First-principles data

SbS (space group P-3m1, trigonal) was studied in DFT (LDA) (remark: doubtful: it relaxed to a cell whose proportions differ from the given one's by over 8%; without LO-TO splitting), where its highest phonon wavenumber at q = 0 (without LO–TO splitting) equals 276 cm⁻¹.
ordered Mg₀.₅Zn₀.₅NaF₃ (space group Fm-3m, cubic) was studied in vdW-DF3-opt1 (remark: without LO-TO splitting), where its highest phonon wavenumber at q = 0 (without LO–TO splitting) equals 571 cm⁻¹.
Sn₄CdS₃Se₂ (space group I4mm, tetragonal) was studied in DFT (r2SCAN) (remark: without LO-TO splitting), where its highest phonon wavenumber at q = 0 (without LO–TO splitting) equals 244 cm⁻¹.
K₂MgGeSe₄ (space group I-42m, tetragonal) (biaxially strained by +3.6% in the (110) plane) was studied in DFT (r2SCAN) (remark: without LO-TO splitting), where its highest phonon wavenumber at q = 0 (without LO–TO splitting) equals 292 cm⁻¹.
Within MACE-MPA-0 (machine-learned potential), ZrInZn₂ (space group I-4m2, tetragonal) (remark: without LO-TO splitting) is found to have a highest phonon wavenumber at q = 0 (without LO–TO splitting) of 170 cm⁻¹.
Within r2SCAN+D3(BJ)-ATM, RbIF6 (space group R-3m) (remark: without LO-TO splitting) is found to have a highest phonon wavenumber at q = 0 (without LO–TO splitting) of 574 cm⁻¹.
FeCu₂Ga₄ (space group I4/mmm, tetragonal) (-3% biaxial strain parallel to (100), zero out-of-plane strain) was studied in DFT (PBEsol) (remark: without LO-TO splitting), where its highest phonon wavenumber at q = 0 (without LO–TO splitting) equals 338 cm⁻¹.
Within PET-OMAD-S (machine-learned potential), RhCuAl6 (space group Fm-3m) (remark: without LO-TO splitting) is found to have a highest phonon wavenumber at q = 0 (without LO–TO splitting) of 403 cm⁻¹.